DFT results

[DFT (PBE)] Hf5C2N3 (C2/m), B substituting for N (site 1 of 2), 1 in 9: ΔE_sub = 2.33 eV
[DFT (PBEsol)] monoclinic IrPd2Ni5Si8 (Pm, No. 6), lithium substituting for nickel (site 2 of 5), 20% Li: DOS near EF (about ±0.4 eV) = 0.320 states/eV per atom
[PBE+D3(BJ)] 3R-MoSSe (R3m, No. 160), 2D sheet, 4 layers (remark: doubtful): ionization potential (IP) = 3.62 eV
[r2SCAN+D3(BJ)] orthorhombic silver sesquioxide (Fdd2, No. 43), neutral oxygen monovacancy (3-fold site), 30-atom cell: computed largest spacing between adjacent energy levels near the Fermi level = 0.314 eV, computed HOMO-LUMO energy gap ΔEHL = 0.053 eV
[hybrid DFT (HSE06)] GeBiSbTe4 (R3m), sheet, 1 layer: computed lowest direct bandgap = 1.243 eV; vs expt.: bulk GeBiSbTe4 (trigonal, R-3m): band gap 0.2 eV
[DFT (PBE)] rhombohedral ordered InP0.5As0.5 (R3m, No. 160), cadmium substituting for indium (next to 3 As and 1 P), under +3% of biaxial strain in the (0001) plane ({111} on the underlying cubic axes), 1 in 14: ΔE_sub = 0.92 eV
[DFT (LDA)] rhombohedral ordered ZnSn0.5Ge0.5O3 (R3, No. 146): hole effective mass (harmonic mean over directions) = 2.256 m_e
[DFT (PBE)] tetragonal SnSi2 (I4/mmm, No. 139) (remark: doubtful: it includes the strain energy of another functional's geometry): heat of formation = 0.40 eV atom⁻¹
[AM05] tetragonal WGeSi (I4mm, No. 107), zinc substituting for germanium, 1 in 9: DOS near EF (about ±0.4 eV) = 0.252 states/eV per atom
[PET-OMAD-S (machine-learned potential)] Nb3CN2 (Immm), (001) surface, 9.5 Å film: E_surf = 1.80 J/m^2
[DFT (LDA)] beta-tin elemental silicon(110) slab (I4_1/amd, No. 141), 8.5 Å film (remark: doubtful: the k-mesh, or the interpolation on it, may be too coarse): DOS near EF (about ±0.2 eV) = 0.480 states/eV per atom
[DFT (r2SCAN)] tetragonal Hf2Si2PI (P4mm, No. 99), neutral hafnium monovacancy (next to 4 P and 4 Si), 24-atom cell: DOS near EF (about ±0.4 eV) = 0.374 states/eV per atom
[r2SCAN+D4] orthorhombic ordered Hg0.2Zn0.8Se0.8Te0.2(100) slab (Imm2, No. 44), 4.2 Å film (remark: doubtful: it includes the strain energy of another functional's geometry): E_surf = 0.35 J/m^2
[PET-OMat-S (machine-learned potential)] TiVSiGe (Pmm2), Ag substituting for Ti (next to 4 Ge, 2 Si and 6 Ti), 1 in 8: ΔE_sub = 1.87 eV
[DFT (r2SCAN)] tetragonal cobalt distannide(101) slab (I4/mcm, No. 140), 6.1 Å film: electron work function = 4.36 eV
[DFT (PBEsol)] Ti2MnCo (Fm-3m), neutral Mn-on-Co antisite, 32-atom cell: average outward relaxation of the first-neighbor shell around the defect = -0.020 Å, maximum atomic displacement in the host lattice = 0.020 Å